DFT results

| Compound | Space group | Case | Theory | Remark | γ_surf [J/m²] |
|---|---|---|---|---|---|
| tetragonal Ag₂Al₂La (1 0 0) | I4/mmm | t_film = 9.0 Å | DFT-r2SCAN | - | 1.21 |
| tetragonal Mg₂SSe (1 1 0) | I4̄2d | t_film = 6.1 Å | GAM | - | 0.52 |
| orthorhombic PdRb₂Se₂ (1 0 0) | Immm | t_film = 3.8 Å | MACE-MPA-0 (machine-learned potential) | - | 0.47 |
| B1 CeSb (0 0 1) | - | t_film = 15.7 Å | DFT-PBEsol | doubtful | 0.70 |
| rhombohedral CuNiSr₂ (112̄0) | R3m | t_film = 6.2 Å | BEEF-vdW | doubtful: it includes the strain energy of another functional's geometry | 0.64 |
| trigonal BaCaGe₂Zn₂ (112̄0) | P3̄m1 | t_film = 8.7 Å | PET-OMAD-S (machine-learned potential) | - | 0.76 |
| orthorhombic BCrW (1 0 0) | Immm | t_film = 9.1 Å | DFT-r2SCAN | - | 4.22 |
| tetragonal AlCu₂LaMg (1 0 0) | I4̄m2 | t_film = 4.1 Å | PET-OMat-S (machine-learned potential) | - | 0.98 |
| tetragonal Mo₃Ti₅ (1 1 0) | P4/mmm | t_film = 9.0 Å | DFT-PBEsol | - | 2.22 |
| Au3CuIn | P21/c | (001) surface, 12.5 Å film | DFT-HSE06 | doubtful: it includes the strain energy of another functional's geometry | 0.92 |
| BaLaAgS3 | P21/m | (010) surface, 6.4 Å film | DFT-PBEsol | - | 0.81 |
| MoCoNi2 | I4/mmm | (100) surface, 8.7 Å film | DFT-PBEsol | - | 3.11 |
| orthorhombic Ag₂S (0 0 1) | P2₁2₁2₁ | t_film = 10.6 Å | r²SCAN+D4 | doubtful: it includes the strain energy of another functional's geometry | 0.65 |
| KIrS2 | R3m | (11-20) surface, 5.5 Å film | DFT-r2SCAN | - | 0.95 |
| monoclinic BBaCuSe₃ (0 0 1) | C2/m | t_film = 21.2 Å | DFT-r2SCAN | - | 0.16 |
| tetragonal Rh₅TiZn₂ (1 0 0) | I4/mmm | t_film = 3.9 Å | DFT (LDA) | doubtful: it includes the strain energy of another functional's geometry | 2.78 |
| tetragonal Ca₅Mg₄Y (1 1 0) | P4/mmm | t_film = 8.2 Å | DFT (LDA) | doubtful: it includes the strain energy of another functional's geometry | 0.74 |
| orthorhombic CaIrO₃ (1 1 0) | Cmcm | t_film = 6.0 Å | MACE-MPA-0 (machine-learned potential) | - | 1.36 |
| monoclinic CuRh₅ (0 1 0) | C2/m | t_film = 7.5 Å | DFT-PBEsol | - | 2.63 |
| orthorhombic Ir₂Si (1 0 0) | Pnma | t_film = 10.5 Å | HSEsol | doubtful: it includes the strain energy of another functional's geometry | 2.99 |
| tetragonal AlNb₂Ru₃ (1 1 0) | P4/mmm | t_film = 8.8 Å | r²SCAN+D3(BJ)+SOC | - | 2.61 |
| tetragonal GaMg₄Sn₅ (1 0 1) | P4/mmm | t_film = 9.9 Å | DFT-HSE06 | doubtful: it includes the strain energy of another functional's geometry | 0.54 |
| orthorhombic AlO₄W (0 1 0) | Cmmm | t_film = 10.0 Å | PET-OMat-S (machine-learned potential) | - | 0.78 |
| tetragonal C₄NbTaTi₂ (1 1 0) | P4mm | t_film = 11.0 Å | DFT-HSE06 | doubtful: it includes the strain energy of another functional's geometry | 1.73 |
| tetragonal Al₅Ni₄Ru (1 1 0) | P4/mmm | t_film = 6.2 Å | r²SCAN+rVV10 | - | 2.09 |
| tetragonal AuGa₂Pd₂ (1 0 0) | P4/mbm | t_film = 3.6 Å | HSE03+SOC | doubtful: it includes the strain energy of another functional's geometry | 1.22 |
| monoclinic LaO₄Sb (0 0 1) | C2/c | t_film = 4.1 Å | optB88-vdW | doubtful: it includes the strain energy of another functional's geometry | 0.90 |
| monoclinic InZnZr₄ (1 1 0) | C2/m | t_film = 3.6 Å | DFT-PBEsol | - | 1.74 |
| orthorhombic BrCsI₂ (0 0 1) | Pnma | t_film = 14.5 Å | DFT-HSE06 | - | 0.06 |
| KNa4I5 | Immm | (100) surface, 4.6 Å film | HSE12 | doubtful: it includes the strain energy of another functional's geometry | 0.16 |
| orthorhombic NbSnTi₂ (1 1 0) | Ama2 | t_film = 10.7 Å | DFT-r2SCAN | - | 1.79 |
| tetragonal CCaNNi (1 0 0) | P4/nmm | t_film = 10.3 Å | MACE-MPA-0 (machine-learned potential) | - | 1.08 |